[PbCl(H2O)3]⁺(aq), distorted seesaw, singlet
functional: ωB97M-V/SMD//B3LYP-D4 with no outer waters
partial charge on Pb from IAO population analysis: 1.26 e
q_IAO(Cl ligand): -0.62 e
mean IAO partial charge on the H₂O ligands: 0.12 e
maximum hydrogen IAO charge: 0.431 e

[Pb(C3H4N2)(H2O)4]²⁺ dissolved in water, roughly square pyramidal, singlet, ligand bound by 1 ring N, protonated at ring N; ligand, in any protonation state: pyrazole
functional: ωB97M-V/SMD//B3LYP-D4 with no outer waters
partial charge on Pb from IAO population analysis: 1.34 e
intrinsic atomic orbital charge on the pyrazole ligand: 0.20 e
mean IAO partial charge on the H₂O ligands: 0.12 e
maximum hydrogen IAO charge: 0.433 e

aqueous [Pb(C2O4)(H2O)2], distorted seesaw, singlet, ligand bound by 2 carboxyl O; ligand, in any protonation state: oxalate
functional: ωB97M-V/SMD//B3LYP-D4 with no outer waters
partial charge on Pb from IAO population analysis: 1.36 e
intrinsic atomic orbital charge on the oxalate ligand: -1.60 e
mean IAO partial charge on the H₂O ligands: 0.12 e
maximum hydrogen IAO charge: 0.430 e